Q: What does PET-OMAD-S (machine-learned potential) give for La4NAsSb2 (P2/m)?
A: The modulus of rigidity (Hill average) is 20.61 GPa, the Young's modulus (Voigt–Reuss–Hill average) is 55.69 GPa, the Poisson's ratio from the Hill-averaged bulk and shear moduli is 0.351, the speed of sound (longitudinal, polycrystalline) is 3.718 km s⁻¹, the speed of sound (shear waves, polycrystal) is 1.782 km s⁻¹ and the elastic Debye temperature θD is 195.5 K.

Q: What does r2SCAN give for Y4Co2Pt2BC (I4/mmm)?
A: The D_calc is 8.195 g/cm3, the mean nearest-neighbour distance is 2.320 Å, the unit cell dimension a is 7.038 Å, the unit-cell edge length c is 7.253 Å, the average distance between C and its 2 nearest neighbours is 1.790 Å and the average distance between B and its 2 nearest neighbours is 1.836 Å.

Task: estimate the HSE06 result for In2PdNi (P4/mmm).
Answer: ΔHf -0.44 eV atom⁻¹

Q: What does SG4 give for CsNaSn2Cl6 (R3) (remark: doubtful: it includes the strain energy of another functional's geometry)?
A: The ΔHf is -1.32 eV atom⁻¹.

Task: estimate the PBEsol result for GaAlN2 (P3m1).
Answer: electron band mass 0.23 m₀

Task: estimate the PBEsol+D3(BJ) result for LiSr2O6I (R-3).
Answer: calculated min. direct gap 2.809 eV

Task: estimate the r2SCAN result for MnZn2CoSe4 (P-42m) (+1.5% strain applied along the [001] axis) (remark: without LO-TO splitting).
Answer: maximum zone-center phonon frequency (no LO-TO splitting) 254 cm-1

Task: estimate the HSE12s result for Zr2Se (P-3m1).
Answer: lowest Γ-point phonon frequency excluding acoustic modes (imaginary reported as negative) 137.7 cm-1

Task: estimate the LDA result for LaAlPAs (P-4m2).
Answer: volume per atom 27.8 A^3/atom

Q: What does HSE06 give for NbZr3Ti2N6 (P-3m1)?
A: The volume per atom is 10.8 A^3/atom.

Q: What does r2SCAN+D3(BJ) give for SrCaGaSbO6 (I-4)?
A: The mean high-frequency relative permittivity is 3.927, the n∞ (orientational average) is 1.982 and the refractive index difference ne − no is 0.018.

Q: What does PBEsol give for TaNbNi (P4/nmm) (remark: doubtful: the k-mesh, or the interpolation on it, may be too coarse)?
A: The frequency of the highest optical mode at Γ in the computed cell is 248.0 cm-1.